Computed values

At the r²SCAN level, Li₂Ga₃VO₈ (space group P1, no. 1) shows a mean Bader basin volume (Li) of 3.3 Å³, a mean Bader basin volume (Ga) of 9.1 Å³, a mean Bader basin volume (V) of 7.5 Å³ and a mean Bader basin volume (O) of 17.4 Å³.

At the r²SCAN level, Y2Co3P4 (space group P-4m2) shows a formation energy of -1.1 eV/atom.